## Hg2 Mg1 Pb3 Te6 (space group Cmmm)
MACE-MPA-0 (machine-learned potential) results
V/N: 32 Å3/atom

## Hf1 O6 Sc1 Ta1 (space group P-31c)
DFT-r2SCAN results
V/N: 12 Å3/atom